Compound  Symmetry  Case  Theory  Remark  Result  experiment
SnSi5C6  Cm  -  revPBE  -  direction-averaged hole mass m_h (harmonic mean) 0.568 mₑ  -
barium tin titanium oxide (Ba₂SnTiO₆)  P4/mmm, No. 123  +0.5% isotropic strain within the (110) plane  PBEsol  doubtful  direction-averaged hole mass m_h (harmonic mean) 1.146 mₑ  -
K₂ClF  P4/mmm, No. 123  -  PBE  doubtful  direction-averaged hole mass m_h (harmonic mean) 4.517 mₑ  -
WMo3Se8  Pmm2  -0.75% biaxial strain in the (010) plane  GLLB-SC  -  direction-averaged hole mass m_h (harmonic mean) 1.039 mₑ  -
normal spinel manganese gallate  -  -1.5% [110] uniaxial strain  PBEsol  doubtful  direction-averaged hole mass m_h (harmonic mean) 3.639 mₑ  -
Cu2S  P43212  +0.5% uniaxial strain along [110]  PBEsol  doubtful  direction-averaged hole mass m_h (harmonic mean) 0.951 mₑ  unstrained Cu2S (chalcocite, P21/c): hole mass = 1.5 m_e (approximate)
ordered Rb₀.₅K₀.₅AsF₆  P1̄, No. 2  in the CsKAs₂F₁₂ lattice  PBEsol  -  direction-averaged hole mass m_h (harmonic mean) 5.128 mₑ  -
GdScO3  Pnma  -1.5% uniaxial strain along [100]  PBE  -  direction-averaged hole mass m_h (harmonic mean) 1.061 mₑ; maximum site-projected spin moment 6.775 μB; E_strained − E_unstrained 2.169 meV/atom; tension-positive uniaxial stress -3.458 GPa  -
zinc tin chloride (ZnSnCl₆)  R3̄, No. 148  -  PBE  doubtful  direction-averaged hole mass m_h (harmonic mean) 1.083 mₑ  -